Computed values

Within PBEsol, the point defect As_{P} (4-fold site) in Sr2Zn2P3 (space group P-1) (1 in 12) is found to have a theoretical HOMO-LUMO energy gap ΔEHL of 0.149 eV.
A (10-10) film of Ti3Pd3Ge2Si (about 11 Å thick (on the ordered crystal's own axes)) was studied in r²SCAN, where its workfunction equals 3.71 eV.